First-principles data

Within r2SCAN, for the best-conducting or the mean polarisation, NiSrH3 (P6_3/mmc) (remark: above a zero of ε1 at 0.19 eV that is too damped to count) is found to have a lowest plasmon energy (best-conducting or mean polarization) of 1.49 eV.

Mg3YSi4 (Amm2) was studied in r2SCAN, for the best-conducting or the mean polarisation (remark: above a zero of ε1 at 1.67 eV that is too damped to count), where its lowest plasmon energy (best-conducting or mean polarization) equals 14.67 eV.

Within r2SCAN, for the best-conducting or the mean polarisation, Ru3W (P-6m2) (remark: above a zero of ε1 at 1.17 eV that is too damped to count) is found to have a lowest plasmon energy (best-conducting or mean polarization) of 10.90 eV.

Sc3As2S (Immm) was studied in r2SCAN+rVV10, for the best-conducting or the mean polarisation, where its lowest plasmon energy (best-conducting or mean polarization) equals 1.16 eV.

Ti2O2N (C2/m) (wavelength: 555, thickness: 200) was studied in PBEsol, for the best-conducting or the mean polarisation, where its lowest plasmon energy (best-conducting or mean polarization) equals 1.84 eV.

Within r2SCAN+rVV10, for the best-conducting or the mean polarisation, HgCs2SbCl6 (Fm-3m) (wavelength: 633, thickness: 10) is found to have a lowest plasmon energy (best-conducting or mean polarization) of 1.08 eV and a photon energy at which the interband ε2 reaches 1 for the best-conducting or the mean polarization of 1.26 eV.

Within r2SCAN, for the best-conducting or the mean polarisation, Zn5Cu5Li2 (P3m1) is found to have a lowest plasmon energy (best-conducting or mean polarization) of 12.90 eV.

1T-NbS2 was studied in r2SCAN, for the best-conducting or the mean polarisation (remark: above a zero of ε1 at 2.51 eV that is too damped to count), where its lowest plasmon energy (best-conducting or mean polarization) equals 21.74 eV.